Computed values

* C14H12N2Se4 (P-1), at 2 GPa: r2SCAN+D3(BJ) electron band mass 0.82 m₀
* sodium bismuth sulfide (NaBiS<sub>2</sub>) (Cm): r2SCAN meta-GGA electron band mass 0.65 m₀
* C6H16I2N2Pd (C2/c), at 1 GPa: rVV10 electron band mass 1.02 m₀
* Ca2AlNbO6 (C2/m): DFT (PBEsol) electron band mass 1.12 m₀